Computed values

Cd<sub>5</sub>Au<sub>2</sub>Ba [Immm, no. 71] was studied in r2SCAN meta-GGA, where its theoretical density equals 9.21 g/cm³, its energy relative to competing phases equals 23 meV atom⁻¹, its cohesive energy equals 2.16 eV per atom and its D(E<sub>F</sub>) equals 0.42 per eV per atom.

Within r2SCAN+rVV10, ordered In<sub>0.2</sub>Al<sub>0.8</sub>Sb [I-4, no. 82] is found to have a theoretical density of 4.58 g/cm³, an energy relative to competing phases of 0 meV atom⁻¹ and a cohesive energy of 3.39 eV per atom.

Pd<sub>5</sub>Se<sub>2</sub> [C2/c, no. 15] was studied in r2SCAN meta-GGA, where its theoretical density equals 9.97 g/cm³, its energy relative to competing phases equals 38 meV atom⁻¹, its cohesive energy equals 3.85 eV per atom and its D(E<sub>F</sub>) equals 0.52 per eV per atom.

Within r2SCAN meta-GGA, Ca2Mn2C3 [C2/m] is found to have a theoretical density of 4.07 g/cm³, an energy relative to competing phases of 109 meV atom⁻¹, a cohesive energy of 4.87 eV per atom and a D(E<sub>F</sub>) of 0.34 per eV per atom.

Within r2SCAN meta-GGA, ZnMgCaAs<sub>2</sub> [P2<sub>1</sub>/m, no. 11] (treated as non-magnetic) is found to have a theoretical density of 4.22 g/cm³ and a cohesive energy of 3.16 eV per atom.

Within r2SCAN meta-GGA, pyrite-type ZnSe<sub>2</sub> is found to have a theoretical density of 5.91 g/cm³, an energy relative to competing phases of 135 meV atom⁻¹ and a cohesive energy of 2.61 eV per atom.

Within r2SCAN meta-GGA, B2 CsI is found to have a theoretical density of 4.40 g/cm³, an energy relative to competing phases of -266 meV atom⁻¹ and a cohesive energy of 2.75 eV per atom. Experiment gives it a density of 4.51 g/cm³ (298 K, unactivated) and a cohesive energy of 2.7 eV per atom (from formation heats).

Within r2SCAN meta-GGA, FeHoB<sub>4</sub> [Pbam, no. 55] is found to have a theoretical density of 7.74 g/cm³, an energy relative to competing phases of -40 meV atom⁻¹ and a D(E<sub>F</sub>) of 0.20 per eV per atom.

Within r2SCAN meta-GGA, Ni<sub>4</sub>CoBa<sub>2</sub>Ge<sub>4</sub> [C2/m, no. 12] is found to have a theoretical density of 6.70 g/cm³, an energy relative to competing phases of 41 meV atom⁻¹, a cohesive energy of 4.32 eV per atom and a D(E<sub>F</sub>) of 0.54 per eV per atom.

Within r2SCAN meta-GGA, Mg2Cd3TeS4 [C2] is found to have a theoretical density of 4.09 g/cm³, an energy relative to competing phases of 65 meV atom⁻¹ and a cohesive energy of 3.12 eV per atom.

hexagonal diamond Si [P6<sub>3</sub>/mmc, no. 194] was studied in LAK, where its theoretical density equals 2.29 g/cm³ and its energy relative to competing phases equals 17 meV atom⁻¹. Experiment gives Si (α) a density of 2.33 g/cm³ (298 K).

Au<sub>2</sub>Mn [I4/mmm, no. 139] was studied in r2SCAN meta-GGA, where its theoretical density equals 14.84 g/cm³, its energy relative to competing phases equals -13 meV atom⁻¹, its cohesive energy equals 3.66 eV per atom and its D(E<sub>F</sub>) equals 0.32 per eV per atom. In experiments on it, the density is 15.33 g/cm³ (body-centred tetragonal, powder, Debye-Scherrer X-ray diffraction).

Within r2SCAN meta-GGA, ullmannite-type IrSbSe is found to have a theoretical density of 10.80 g/cm³, an energy relative to competing phases of -120 meV atom⁻¹ and a cohesive energy of 4.61 eV per atom. When it is measured, the density is 11.04 g/cm³ (pyrite type, 298 K, ordered, X-ray density).

Within r2SCAN+rVV10, Pb<sub>3</sub>Na<sub>2</sub>S<sub>4</sub> [C2/c, no. 15] is found to have a theoretical density of 4.66 g/cm³, an energy relative to competing phases of 107 meV atom⁻¹ and a cohesive energy of 3.41 eV per atom.

Be<sub>2</sub>CdSe<sub>3</sub> [Cc, no. 9] was studied in r2SCAN meta-GGA, where its theoretical density equals 4.97 g/cm³, its energy relative to competing phases equals 44 meV atom⁻¹ and its cohesive energy equals 3.55 eV per atom.

Within r2SCAN+rVV10, orpiment (As2S3) [P21/c] is found to have a theoretical density of 3.46 g/cm³, an energy relative to competing phases of -27 meV atom⁻¹ and a cohesive energy of 3.24 eV per atom. Experimentally, it has a density of 3.49 g/cm³ (orpiment, from X-ray cell). Experimentally, As2S3 (phase not stated) has a cohesive energy of 3.32 eV per atom (heats of formation).

TaTe<sub>4</sub> [P4/mcc, no. 124] was studied in r2SCAN+rVV10, where its theoretical density equals 7.80 g/cm³, its energy relative to competing phases equals 17 meV atom⁻¹, its cohesive energy equals 3.95 eV per atom and its D(E<sub>F</sub>) equals 0.28 per eV per atom.

Within r2SCAN meta-GGA, Ru<sub>3</sub>Si [P4/mmm, no. 123] is found to have a theoretical density of 10.59 g/cm³, an energy relative to competing phases of 77 meV atom⁻¹, a cohesive energy of 6.13 eV per atom and a D(E<sub>F</sub>) of 0.61 per eV per atom.

Within r2SCAN meta-GGA, NaCl-type GaN is found to have a theoretical density of 7.42 g/cm³ and a cohesive energy of 3.99 eV per atom. In the lab, GaN (P63mc) shows a cohesive energy of 205.6 kcal/mol (atomization energy per formula unit). In the lab, GaN (wurtzite, P63mc) shows a density of 6.1 g/cm³ (300 K).

Within r2SCAN meta-GGA, Pd<sub>5</sub>Mn [Cmmm, no. 65] is found to have a theoretical density of 10.92 g/cm³, an energy relative to competing phases of -6 meV atom⁻¹, a cohesive energy of 4.22 eV per atom and a D(E<sub>F</sub>) of 0.71 per eV per atom.

Within r2SCAN meta-GGA, Te<sub>2</sub>SeO<sub>7</sub> [Pmn2<sub>1</sub>, no. 31] is found to have a theoretical density of 4.73 g/cm³, an energy relative to competing phases of 23 meV atom⁻¹ and a cohesive energy of 3.58 eV per atom. Experimentally, Te2SeO7 (Pmn21) has a density of 4.85 g/cm³ (X-ray diffraction).

FeCaLiN<sub>2</sub> [P2<sub>1</sub>/c, no. 14] was studied in r2SCAN meta-GGA, where its theoretical density equals 3.79 g/cm³ and its cohesive energy equals 4.33 eV per atom.

2H-AlCuO<sub>2</sub> was studied in r2SCAN+U+rVV10, where its theoretical density equals 5.16 g/cm³ and its energy relative to competing phases equals -44 meV atom⁻¹. When AlCuO2 (delafossite, R-3m) is measured, the density is 5.06 g/cm³.

CaSr<sub>2</sub>F<sub>6</sub> [I4/mmm, no. 139] was studied in r2SCAN meta-GGA, where its theoretical density equals 3.98 g/cm³, its energy relative to competing phases equals 14 meV atom⁻¹ and its cohesive energy equals 5.44 eV per atom.

trigonal K<sub>3</sub>NaSe<sub>2</sub>O<sub>8</sub> was studied in r2SCAN meta-GGA, where its theoretical density equals 3.20 g/cm³, its energy relative to competing phases equals -6 meV atom⁻¹ and its cohesive energy equals 3.78 eV per atom.

Mg<sub>3</sub>Se<sub>2</sub>S [P-3m1, no. 164] was studied in r2SCAN+rVV10, where its theoretical density equals 3.76 g/cm³, its energy relative to competing phases equals 11 meV atom⁻¹ and its cohesive energy equals 3.86 eV per atom.

ScAsTe [P4/nmm, no. 129] was studied in r2SCAN meta-GGA, where its theoretical density equals 6.12 g/cm³, its energy relative to competing phases equals 73 meV atom⁻¹, its cohesive energy equals 4.14 eV per atom and its D(E<sub>F</sub>) equals 0.32 per eV per atom.

Within r2SCAN meta-GGA, HgAg<sub>2</sub>SiTe<sub>4</sub> [I-42m, no. 121] is found to have a theoretical density of 6.27 g/cm³, an energy relative to competing phases of 2 meV atom⁻¹ and a cohesive energy of 2.63 eV per atom.

Within r2SCAN meta-GGA, Fe<sub>17</sub>Th<sub>2</sub> [R-3m, no. 166] is found to have a theoretical density of 8.75 g/cm³, an energy relative to competing phases of 13 meV atom⁻¹, a cohesive energy of 4.79 eV per atom and a D(E<sub>F</sub>) of 0.63 per eV per atom.

FeB-type HfSi was studied in r2SCAN meta-GGA, where its theoretical density equals 10.13 g/cm³, its energy relative to competing phases equals -84 meV atom⁻¹, its cohesive energy equals 6.37 eV per atom and its D(E<sub>F</sub>) equals 0.19 per eV per atom. In experiments on it, the density is 10.27 g/cm³ (FeB type).

DyNiGe [Pnma] was studied in r2SCAN meta-GGA, where its theoretical density equals 9.32 g/cm³, its energy relative to competing phases equals -38 meV atom⁻¹ and its D(E<sub>F</sub>) equals 0.55 per eV per atom.

Hf<sub>2</sub>Se<sub>3</sub> [C2/m, no. 12] was studied in r2SCAN meta-GGA, where its theoretical density equals 8.77 g/cm³, its energy relative to competing phases equals 37 meV atom⁻¹, its cohesive energy equals 5.49 eV per atom and its D(E<sub>F</sub>) equals 0.43 per eV per atom.